{"formula": "Cl on N's site beside a vacancy of N in free-standing monolayer h-BN", "xc": "HSE06 hybrid DFT", "remark": "the conduction band edge is a weakly bound state; such values missed their lab check", "transition level ε(+2/+1) measured down from the CBM [eV]": 7.11, "transition level ε(+1/0) measured down from the CBM [eV]": 4.36, "transition level ε(0/−1) measured down from the CBM [eV]": 2.06}
{"formula": "F on O's site in amorphous InGaZnO4 (cooled at 270 K/ps)", "case": "at an O site originally bonded to Zn at 1.87 Å, Zn at 1.98 Å, In at 2.08 Å, In at 2.22 Å", "xc": "HSE06 hybrid DFT", "remark": "a learned potential made the glass; not checked against measurements; one site in one model; one of its charges may have a lower form; includes a lasting rearrangement of the glass", "transition level ε(+1/−1) measured down from the CBM [eV]": -0.99}
{"formula": "H_i defect in amorphous Ga-Sn-Zn oxide, cation ratio Ga:Sn:Zn = 1:2:4", "case": "mean value over the sites", "xc": "DD-PBE0", "remark": "a learned potential made the glass; not checked against measurements", "transition level ε(+1/−1) measured down from the CBM [eV]": 0.03, "energy separation E_C − E_T for the +1/-1 transition, each charge state having made any downhill hop [eV]": 0.03, "level depth E_C − ε(+1/-1) with charge -1 limited to the hydride form [eV]": -0.49}
{"formula": "O_i defect in amorphous In-Ga-Zn oxide, cation ratio In:Ga:Zn = 2:1:1", "case": "at a site where it rests at charge 0 as a peroxide ion, with O bonded to In at 2.18 Å, Ga at 2.19 Å, In at 2.24 Å, and O bonded to In at 2.11 Å", "xc": "DD-PBE0", "remark": "a learned potential made the glass; not checked against measurements, and a related check on crystals missed; a single hole may be bound too weakly; one site in one model; a lower form of another sort isn't counted", "transition level ε(0/−1) measured down from the CBM [eV]": 0.44, "transition level ε(−1/−2) measured down from the CBM [eV]": 1.87, "transition level ε(0/−1) measured from the VBM [eV]": 2.72, "transition level ε(−1/−2) measured from the VBM [eV]": 1.28}
{"formula": "F_O defect in a-In-Zn-O (In/Zn = 1/3)", "case": "O site, d(O–Zn) = 1.95, 1.99, 2.04 Å and d(O–In) = 2.08 Å in the defect-free cell", "xc": "HISS", "remark": "a learned potential made the glass; not checked against measurements; one site in one model; one of its charges may have a lower form; may include the glass's own relaxation; the ion has left its site, so it's more like an interstitial near a neutral vacancy; includes a lasting rearrangement of the glass", "transition level ε(+1/−1) measured down from the CBM [eV]": -0.91}
{"formula": "interstitial H in amorphous In-Sn-O with an In/Sn atomic ratio of 5/1", "case": "155-atom cell, configuration 6", "xc": "HISS", "remark": "a learned potential made the glass; not checked against measurements", "thermodynamic transition level (+1/-1) below E_C (most favorable site per charge state, only hydride configurations at q = -1) [eV]": -1.18, "E_c − E(+1/-1), lowest-energy site for each charge state [eV]": -1.05}
{"formula": "interstitial H in amorphous In-Ga-Sn oxide (In:Ga:Sn = 4:1:1)", "case": "mean over samples", "xc": "HSE06 (relaxed in HSE06)", "remark": "a learned potential made the glass; not checked against measurements; the RPA puts such levels lower in energy; some of its traps are shallow in r2SCAN, and may ionise in a larger cell", "E_c − E(+1/-1), lowest-energy site for each charge state [eV]": -0.78}
{"formula": "interstitial H in amorphous In-Ge-O with an In/Ge atomic ratio of 5/1", "case": "averaged over samples", "xc": "HISS", "remark": "a learned potential made the glass; not checked against measurements", "thermodynamic transition level (+1/-1) below E_C (most favorable site per charge state, only hydride configurations at q = -1) [eV]": -0.84}
{"formula": "N_O defect in a-Ga-Zn-O (Ga/Zn = 2/1)", "case": "3-fold O site, pre-defect distances 1.80/1.84 Å to Ga and 2.13 Å to Zn", "xc": "r2SCAN meta-GGA", "remark": "a learned potential made the glass; not checked against measurements, and a related check on crystals missed; the RPA puts such levels lower in energy; one site in one model", "transition level ε(+1/−1) measured down from the CBM [eV]": 1.07}
{"formula": "2H-molybdenum disulphide", "case": "Asᵢ", "xc": "HSE06 hybrid DFT", "remark": "a lower state may be missing; this method missed its lab check", "transition level ε(+1/−1) measured down from the CBM [eV]": 0.83}
{"formula": "H_i defect in amorphous In-Sn-Zn oxide, cation ratio In:Sn:Zn = 4:1:1", "case": "150-atom cell, configuration 3", "xc": "HISS", "remark": "a learned potential made the glass; not checked against measurements", "thermodynamic transition level (+1/-1) below E_C (most favorable site per charge state, only hydride configurations at q = -1) [eV]": -1.10, "E_c − E(+1/-1), lowest-energy site for each charge state [eV]": -0.88}
{"formula": "interstitial H in amorphous In-W oxide (In:W = 14:1)", "case": "156-atom sample no. 6", "xc": "HSE06 (relaxed in HSE06)", "remark": "a learned potential made the glass; not checked against measurements; the RPA puts such levels lower in energy", "thermodynamic transition level (+1/-1) below E_C (most favorable site per charge state, only hydride configurations at q = -1) [eV]": -1.19, "E_c − E(+1/-1), lowest-energy site for each charge state [eV]": -0.93}
{"formula": "interstitial H in amorphous In-Si-O with an In/Si atomic ratio of 14/1", "case": "mean value over the sites", "xc": "HISS", "remark": "a learned potential made the glass; not checked against measurements; some of its traps are shallow in r2SCAN, and may ionise in a larger cell", "transition level ε(+1/−1) measured down from the CBM [eV]": -0.92, "energy separation E_C − E_T for the +1/-1 transition, each charge state having made any downhill hop [eV]": -0.90}
{"formula": "Cl occupying the oxygen site in amorphous 1:1:2 In-Ga-Zn oxide", "case": "O site, original bond lengths 1.88 Å (Ga) and 2.02, 2.07, 2.08 Å (Zn)", "xc": "HISS", "remark": "a learned potential made the glass; not checked against measurements; one site in one model; one of its charges may have a lower form; may include the glass's own relaxation", "transition level ε(+1/−1) measured down from the CBM [eV]": -1.23}
{"formula": "an interstitial O2 molecule in amorphous In-Zn oxide (In:Zn = 2:1)", "case": "at a site beside a void where it rests at charge 0 as a triplet O2 molecule, with O bonded to Zn at 2.45 Å, and O bonded to In at 2.59 Å", "xc": "HISS", "remark": "a learned potential made the glass; not checked against measurements, and a related check on crystals missed; one site in one model; includes a lasting rearrangement of the glass", "transition level ε(−1/−2) measured down from the CBM [eV]": 0.40}
{"formula": "V_O in amorphous In-Zn-O (In:Zn = 5:1 at. ratio)", "case": "8-site average, local environment of the O site: 3 In", "xc": "HSE06 hybrid DFT", "remark": "a learned potential made the glass; not checked against measurements; the RPA puts such levels lower in energy; some of its traps are shallow in r2SCAN, and may ionise in a larger cell; leaves out sites that trap nothing; at some sites another trap is over 1 eV lower", "transition level ε(+2/0) measured down from the CBM [eV]": -0.56, "energy separation E_C − E_T for the +2/0 transition, each charge state having made any downhill hop [eV]": -0.74}